First-principles data

Sr3TiO5 (I4/mcm), V substituting for Ti, 1 in 4 / r²SCAN / net spin moment of the cell: 1 μB / largest spin moment on one atom: 0.757 μB
CaMgGe (P4/nmm), P-for-Ge substitution, 1 out of 8 / GGA-PBEsol (remark: doubtful: the moment doesn't fit the electron count, so bands are partly filled on this k-mesh) / net spin moment of the cell: 0.625 μB / largest spin moment on one atom: 0.038 μB
Ba2ZrPdO6 (Fm-3m), vanadium-for-Zr substitution, 1 out of 4 / r²SCAN (remark: doubtful) / net spin moment of the cell: 0.407 μB / largest spin moment on one atom: 0.100 μB
Al2SnWO8 (Cm), Sb-for-Sn substitution, 1 out of 4 / mBEEF / net spin moment of the cell: 1.004 μB / largest spin moment on one atom: 0.724 μB